Computed values

bare Mo(110) slab, surface Mo atom (bonded to H and 10 Mo, and to N of the adsorbate; 0.1 Å above the adsorbate-free surface's top heavy atom) beside the adsorbed product of the step N2H4 → NHNH2* + H* (N2H4 dissociates at a bond to H), θ = 0.89 nm⁻² by r2SCAN ΔSCF on r2SCAN+rVV10 geometries (remark: the product may have lower forms) -> BE(Mo 3d5/2) relative to the Fermi edge with single-line experimental calibration 227.87 eV, Mo 3d5/2 relative binding energy (substrate line set to zero) -0.02 eV, initial-state contribution to the Mo 3d5/2 core-level shift relative to the substrate peak 0.07 eV, final-state term of ΔEB(Mo 3d5/2) relative to the substrate peak -0.09 eV